Computed values

Task: estimate the HSE result for a Zn monovacancy neighboring O-site N (VZn–NO) in ZnO (zinc oxide) (charge +1, spin 1, about C1 symmetry, nucleus: Zn with 3 O at 1.92 to 1.95 Å and 1 N at 2.14 Å, 2.14 Å from the atom with the most spin) (remark: the isotropic part lacks core polarization).
Answer: ⁶⁷Zn A-tensor principal value closest to zero 14.3 MHz, middle ⁶⁷Zn A-tensor principal value (ordered by magnitude) 14.7 MHz and largest-magnitude principal value of the ⁶⁷Zn hyperfine tensor 23.8 MHz